First-principles data

When PbSiGe2 (space group P3m1) is calculated with DFT-LDA, the cell volume per atom is 24.7 Å3/atom.
We ran MACE-MPA-0 (machine-learned potential) on a 2D slab of ordered InSe0.5S0.5 and found that its wavenumber of the lowest-lying optical phonon at the Brillouin zone centre (negative if imaginary) is 66.14 cm^-1.
We ran DFT (PBEsol) on Pb2TiSnO6 (space group Fm-3m) (-1% uniaxial strain along [110]) and found that its elastic strain energy is 0.557 meV atom⁻¹ and its uniaxial normal stress (compression negative) is -1.597 GPa.
We ran DFT (PBEsol) on CeZr3O8 (space group Amm2) and found that its calculated band gap is 2.07 eV.
We ran DFT (PBEsol) on Mn2IrPd (space group C2/m) (+1% biaxial strain in the (001) plane) and found that its cell volume per atom is 13.6 Å3/atom.
We ran DFT-LDA on Ta2SiGe (space group Pmmm) and found that its N(E) within ~0.2 eV of EF is 0.403 states/eV per atom and its average Fermi velocity is 8.276 10⁵ m/s.
When a 2D slab of gallium telluride is calculated with HSE06@PBE, the EA is 3.36 eV.
We ran DFT (PBEsol) on In4GaAlN6 (space group Cm) (+1% uniaxial strain along [001]) and found that its elastic strain energy is 0.708 meV atom⁻¹ and its uniaxial normal stress (compression negative) is 1.680 GPa.
We ran PET-OMat-S (machine-learned potential) on CoAuCuIn (space group F-43m) (-3.6% biaxial strain in the (110) plane) and found that its elastic strain energy is 31.33 meV atom⁻¹ and its average of the two in-plane principal stresses (tension taken as positive) is -10.03 GPa.
When TiSnS4 (space group Cmmm) is calculated with DFT (PBEsol), the E_f is -0.75 eV atom⁻¹.
We ran PET-OMat-S (machine-learned potential) on Na2BaNI (space group P4/mmm) and found that its E_f is -0.58 eV atom⁻¹.
We ran r2SCAN+D3(BJ) on TaF5 (space group I4/m) and found that its calculated band gap is 5.71 eV.